- PtSe (P42/mmc): r2SCANh ΔHf -0.46 eV atom⁻¹
- CuAu-ordered GaAlAs2 (P-4m2): r2SCAN+rVV10 shallow-donor binding energy in the hydrogenic effective-mass approximation 17.4 meV, donor Bohr radius 35.2 Å, static dielectric constant for point-charge screening 11.6
- CuNbO3 (C2/m), (001) surface, atoms: as cut: HSE06, as a correction to r2SCAN ionisation energy calculated with HSE06 4.56 eV, HSE06 electron affinity 2.35 eV
- rhombohedral O₈Sb₂Sr₃ (R3̄m): HSE06 calculated VBM–CBM gap 4.51 eV
- tetragonal AlCu₂InSe₄ (I4̄): HSE06 calculated minimum direct band gap 1.50 eV, calculated band gap including spin-orbit coupling 1.42 eV
- cubic AlCa₃N (Pm3̄m): r²SCAN mass density 2.28 g/cc, E_compound − E_competing phases 78 meV atom⁻¹, cohesive energy 3.52 eV atom⁻¹, N(EF) 0.60 per eV per atom
- rhombohedral C₂TaV₂ (R3̄m), C interstitial: r²SCAN binding energy for single-C insertion -0.05 eV, lattice volume expansion due to a single carbon interstitial 3.4 Å³, ΔM_tot of the cell on adding one C atom 0.00 Bohr magnetons
- CdSiAsP (Cc): r2SCAN+rVV10 cell volume per atom 22.3 A^3/atom
- BaAg3Te3 (P63/m), (10-10) surface, slab: large: the study of adsorption in HSE06 (starting from r2SCAN's structures) CO adsorption energy (HSE06) -0.70 eV
- tetragonal Ag₂BaKPo₄ (I4mm), (001) surface plane: r²SCAN surface energy 0.24 J/m^2
- hexagonal BiPd (P6₃/mmc): r²SCAN mass density 11.57 g/cc, E_compound − E_competing phases -47 meV atom⁻¹, cohesive energy 3.49 eV atom⁻¹, N(EF) 0.42 per eV per atom [experiment: density 11.88 g/cm³ (sobolevskite, X-ray density)]
- orthorhombic CSbTi₃ (Cmcm), (011) surface plane: r²SCAN work function φ 3.69 eV
- monoclinic OSc₆Zr₂ (C2/m), compare: mixture: PBEsol against the same mixture relaxed again formation energy with respect to competing phases (PBEsol) 29 meV atom⁻¹
- YTi53C27N27 (P1): r²SCAN net spin moment 0.00 μB per atom
- Y3AlN (Pm-3m): PBEsol ΔHf -1.02 eV atom⁻¹
- monoclinic Ba₂In₃Zn (Cm): r2SCAN+rVV10 cell volume per atom 30.2 A^3/atom